Q: What does r2SCAN give for triclinic Ti3RuGa2Ge3 [P1]?
A: The formation energy is -0.5 eV per atom.

Q: What does r2SCAN give for Y2C3 [C2/m]?
A: The formation energy is -0.4 eV per atom.

Q: What does r2SCAN give for rhombohedral Lu6CdSnO12 [R3]?
A: The formation energy is -3.3 eV per atom.

Q: What does r2SCAN give for monoclinic Cu6Sn [P21/m]?
A: The formation energy is 0.0 eV per atom.

Q: What does HSEsol give for orthorhombic silver orthovanadate (Ag3VO4) [Pna21]?
A: The formation energy is -1.1 eV per atom.

Q: What does r2SCAN give for Sr2ZnTl2Sn [P3m1]?
A: The formation energy is -0.5 eV per atom.

Task: estimate the r2SCAN+rVV10 result for orthorhombic NbO(SeO3)F [P212121].
Answer: formation energy -2.1 eV per atom

Task: estimate the r2SCAN+rVV10 result for rhombohedral ArSe2 [R-3].
Answer: formation energy 0.1 eV per atom